Task: estimate the HSE06+D3(BJ) result for monoclinic SiF4 in C2/c.
Answer: calculated VBM–CBM gap 10.33 eV

Q: What does B3LYP give for NaScO2 in R-3m?
A: The calculated VBM–CBM gap is 3.71 eV.

Task: estimate the LDA (VWN) result for BaTaNO2 in P4/mmm.
Answer: calculated VBM–CBM gap 0.18 eV
In the lab, BaTaNO2 (Pm-3m) shows an optical gap of 1.9 eV (powder, optical absorption edge).

Q: What does HSE06 give for tetragonal Cs2NiBrCl5 in I4mm (biaxially strained by -1.2% in the (001) plane)?
A: The calculated VBM–CBM gap is 1.75 eV.

Q: What does HSE06@PBE give for AlBN2 in P-4m2 (+3% biaxial strain in the (110) plane)?
A: The calculated VBM–CBM gap is 3.66 eV.

Q: What does PBEsol give for Y2Pt10Cd3Ga in Amm2?
A: The calculated VBM–CBM gap is 0.00 eV.

Q: What does SCAN give for monoclinic KRb3Na2Ir2Br12 in Cm?
A: The calculated VBM–CBM gap is 2.09 eV.

Task: estimate the HSE06 result for tetragonal Pt4NiCu3 in P4/mmm (+3% axial strain along [100] at fixed cross-section).
Answer: calculated VBM–CBM gap 0.00 eV

Task: estimate the HSE06 result for TiSnPtS6 in P-31c.
Answer: calculated VBM–CBM gap 1.48 eV

Q: What does r2SCAN+D3(BJ) give for AlTaSe4 in P2/m?
A: The calculated VBM–CBM gap is 0.00 eV.

Q: What does HSEsol give for monoclinic Zr2W3Ni in C2 (under 8 GPa pressure)?
A: The calculated VBM–CBM gap is 0.00 eV.

Q: What does B1WC give for orthorhombic Zn2OS in Pmmn?
A: The calculated VBM–CBM gap is 2.19 eV.
Experiment gives ZnO0.5S0.5 (alloy) a band gap of 2.6 eV (film).